Calculated properties

1. OsGe (space group No. 198), +1.6% biaxial strain parallel to (111): DFT-PBEsol atomic volume 14.9 Å³/atom
2. SbB₇N₈ (space group No. 38): GFN1-xTB (tight binding) atomic volume 10.4 Å³/atom
3. Sr₃CrN₃ (space group No. 176), at a pressure of 5 GPa: DFT-PBE atomic volume 18.4 Å³/atom
4. NbCrN₂ (space group No. 25): WC atomic volume 9.4 Å³/atom